{"formula": "lakargiite (CaZrO3)", "xc": "optB86b-vdW", "single-crystal elastic constant C33 [GPa]": 257, "single-crystal elastic constant C44 [GPa]": 80.7, "single-crystal elastic constant C66 [GPa]": 92.3}
{"formula": "GdB6", "sg": "Pm-3m", "xc": "DFT (LDA)", "single-crystal elastic constant C33 [GPa]": 501, "single-crystal elastic constant C44 [GPa]": 54.0, "single-crystal elastic constant C66 [GPa]": 54.0, "lab value": "C44 42 GPa (single crystal, 200 K, ultrasonic)"}
{"formula": "hcp Er", "xc": "revTPSS", "single-crystal elastic constant C33 [GPa]": 95.4, "single-crystal elastic constant C44 [GPa]": 30.7, "single-crystal elastic constant C66 [GPa]": 31.5, "lab value": "C33 85.54 GPa (hexagonal, single crystal, 298 K), C44 27.4 GPa (single crystal)"}
{"formula": "cubic PbF2", "sg": "Fm-3m", "xc": "r²SCAN+rVV10", "single-crystal elastic constant C33 [GPa]": 116, "single-crystal elastic constant C44 [GPa]": 23.4, "single-crystal elastic constant C66 [GPa]": 23.4, "lab value": "C44 24.54 GPa (cubic, single crystal, 300 K)"}